[rev-vdW-DF2] α-cristobalite SiO₂(101) with a surface NH₂ density of 4.9 nm⁻², band of the bend of NH bonded to Hf and Si (one mode per cell) at the reacting site after the step N-H* + Hf(NEtMe)4 → N-Hf(NEtMe)3* + HNEtMe, 1.6 nm² cell (remark: not checked against measurements; one of several forms of this termination; the product may have lower forms): infrared intensity (per cell, field normal to the surface) = 73 km/mol
[PBEsol + Boltzmann transport with a constant mean free path] Bi₂Nb₃S₆ [P6₃/mcm], r2SCAN structure (remark: not checked against measurements): transverse orbital magnetoresistance Δρ/ρ (averaged over three axes, with field times mean free path at 100 T nm) = 1.1 %, transverse orbital magnetoresistance Δρ/ρ (averaged over three axes, with field times mean free path at 1000 T nm) = 26 %, longitudinal orbital magnetoresistance Δρ/ρ (averaged over three axes, with field times mean free path at 100 T nm) = 0.15 %, longitudinal orbital magnetoresistance Δρ/ρ (averaged over three axes, with field times mean free path at 1000 T nm) = 2.3 %